{"formula": "Ga4FeNaO8", "sg": "P2/m", "xc": "LDA+U", "twist of the spin spiral, by the generalised Bloch theorem [° per nm]": 443}
{"formula": "Mn3YO5", "sg": "R3m", "xc": "LDA+U", "twist of the spin spiral, by the generalised Bloch theorem [° per nm]": 363}
{"formula": "CoMn", "sg": "Imma", "xc": "DFT (LDA)", "twist of the spin spiral, by the generalised Bloch theorem [° per nm]": 248}
{"formula": "W6MnCo5Li2Na6O28", "sg": "Cm", "xc": "LDA+U", "twist of the spin spiral, by the generalised Bloch theorem [° per nm]": 419}